Calculated properties

Compound & System & Method & Electron affinity [eV] \\
\hline
ordered W₀.₅Mo₀.₅S₂ & two-dimensional crystal & DFT-PBE & 4.1 \\
CdSeMoO₆ & two-dimensional crystal & revTPSS & 5.0 \\